Calculated properties

We ran optB88-vdW//r2SCAN+rVV10 on H2 adsorbed on amorphous SiO2 with 4.1 OH per nm², carrying the product of O-H* + Ru(acac)2(CO)2 → O-Ru(acac)(CO)2* + Hacac (1.45 nm² cell) (remark: not checked against measurements; one patch of a glass that a learned potential made; the precursor's own reaction is doubtful; the slab has a lower form) and found that its adsorption energy of the intact molecule, negative when bound is -0.66 eV. When Mo(CO)6 adsorbed on a full inhibitor layer of hexanethiol (bound by HexSH → C6H13S* + ½ H2; 5.6 per nm²) on clean TiN(100) (slab cell with a surface area of 1.78 nm²) is calculated with optB88-vdW//r2SCAN+rVV10 (remark: not checked against measurements; its electronic state is in doubt), the adsorption energy of the intact molecule, negative when bound is -0.43 eV. We ran r2SCAN+rVV10 on tetrakis(ethylmethylamido)hafnium adsorbed on a full inhibitor layer of butanethiol (bound by BuSH → C4H9S* + ½ H2; 6.1 per nm²) on clean W(110) (slab cell with a surface area of 1.48 nm²) (remark: not checked against measurements) and found that its adsorption energy of the intact molecule, negative when bound is -0.59 eV. When tetrakis(dimethylamido)hafnium adsorbed on a full inhibitor layer of butanethiol (bound by BuSH → C4H9S* + H*; 0.8 per nm²) on HfO$_2$ (amorphous, bare surface) (slab cell with a surface area of 1.19 nm²) is calculated with r2SCAN+rVV10 (remark: not checked against measurements; one patch of a glass that a learned potential made), the adsorption energy of the intact molecule, negative when bound is -3.26 eV. When HfCl4 adsorbed on a full inhibitor layer of 1-hexene (bound by BuCHCH2 → C6H11* + ½ H2; 4.4 per nm²) on clean Ru(0001) (slab cell with a surface area of 1.57 nm²) is calculated with optB88-vdW//r2SCAN+rVV10 (remark: not checked against measurements), the adsorption energy of the intact molecule, negative when bound is -0.68 eV. When H2 adsorbed on a full inhibitor layer of methanesulfonic acid (bound by MeSO3H → CH3SO3* + ½ H2; 5.9 per nm²) on clean Mo(110) (slab cell with a surface area of 1.54 nm²) is calculated with r2SCAN+rVV10 (remark: this method missed its lab check on layers' densities and losses), the adsorption energy of the intact molecule, negative when bound is -0.34 eV. When tricarbonyl(trimethylenemethane)ruthenium adsorbed on a full inhibitor layer of pinacolborane (bound by HBpin + H* → BC6H12O2* + H2; 1.7 per nm²), less one molecule per cell, on a-Si$_3$N$_4$ with an areal density of 4.3 per nm² for NH$_2$ and 4.3 per nm² for NH (slab cell with a surface area of 1.16 nm²) is calculated with optB88-vdW//r2SCAN+rVV10 (remark: not checked against measurements; one patch of a glass that a learned potential made; the slab has a lower form), the adsorption energy of the intact molecule, negative when bound is -0.97 eV. When Mo(CO)6 adsorbed on a full inhibitor layer of octylphosphonic acid (bound by OctPO3H2 → OctPO3H2*; 4.5 per nm²), less one molecule per cell, on OH-terminated amorphous Al$_2$O$_3$ (7.2 OH nm⁻²) (slab cell with a surface area of 1.11 nm²) is calculated with rev-vdW-DF2//r2SCAN+rVV10 (remark: not checked against measurements; one patch of a glass that a learned potential made; the reference layer relaxed to a lower form; the slab has a lower form), the adsorption energy of the intact molecule, negative when bound is -0.51 eV. When (cyclopentadienyl)tris(dimethylamido)hafnium adsorbed on clean (010) surface of orthorhombic NiSi (Pnma, b < a and b < c) (slab cell with a surface area of 1.13 nm²) is calculated with rev-vdW-DF2//r2SCAN+rVV10 (remark: not checked against measurements; the slab has a lower form), the adsorption energy of the intact molecule, negative when bound is -1.83 eV. We ran rev-vdW-DF2//r2SCAN+rVV10 on H2O adsorbed on a full inhibitor layer of 1,2,4-triazole (bound by triazole → C2H2N3* + ½ H2; 5.4 per nm²) on clean Cu(111) (slab cell with a surface area of 1.48 nm²) (remark: r2SCAN+rVV10 missed its lab check on layers' densities and losses; includes a rearrangement of the surface) and found that its adsorption energy of the intact molecule, negative when bound is -0.17 eV. When (ethylcyclopentadienyl)(pyrrolyl)ruthenium adsorbed on pristine cubic TaN(100), distorted (slab cell with a surface area of 1.54 nm²) is calculated with optB88-vdW//r2SCAN+rVV10 (remark: not checked against measurements; a structure isn't fully relaxed; its electronic state is in doubt; the adsorbed molecule has a nearly broken bond; the ideal slab's distortion is peculiar to this cell), the adsorption energy of the intact molecule, negative when bound is -3.16 eV. When RuO4 adsorbed on H-passivated Si(110) with a single H bonded to every outermost Si atom (slab cell with a surface area of 1.25 nm²) is calculated with rev-vdW-DF2//r2SCAN+rVV10 (remark: not checked against measurements; a lower, reacted state exists; an electron probably moves on adsorption), the adsorption energy of the intact molecule, negative when bound is -0.31 eV. When bis(ethylcyclopentadienyl)ruthenium adsorbed on a full inhibitor layer of 3-hexyne (bound by hexyne + H* → C6H11*; 2.8 per nm²) on Cu$_2$O(100) with 5.6 bridging OH per 100 Å² (model for the native oxide on copper) (slab cell with a surface area of 1.43 nm²) is calculated with rev-vdW-DF2//r2SCAN+rVV10 (remark: not checked against measurements), the adsorption energy of the intact molecule, negative when bound is -0.63 eV. We ran optB88-vdW//r2SCAN+rVV10 on H2 adsorbed on a full inhibitor layer of bis(dimethylamino)dimethylsilane (bound by SiMe2(NMe2)2 + H* → SiC4H12N* + C2H7N; 2.8 per nm²) on wurtzite CoO(0001) with 5.7 bridging OH per nm² (a model of cobalt's native oxide) (1.40 nm² cell) (remark: r2SCAN+rVV10 missed its lab check on layers' densities and losses; this method nearly closes the oxide's gap) and found that its adsorption energy of the intact molecule, negative when bound is -0.08 eV.